Calculated properties

formula, space group, method, superconducting temperature by anisotropic Eliashberg theory in r2SCAN [K]
BaCu2As2, I4/mmm, anisotropic Eliashberg theory in r²SCAN, 5.6
Ti2MoAl, Fm-3m, anisotropic Eliashberg theory in r²SCAN, 0.5